First-principles data

- WMoGeSi3 (P4/mmm): r2SCAN lattice constant a 3.235 Å, c lattice constant 15.82 Å, density 8.760 g/cm^3, avg. NN distance rNN 2.596 Å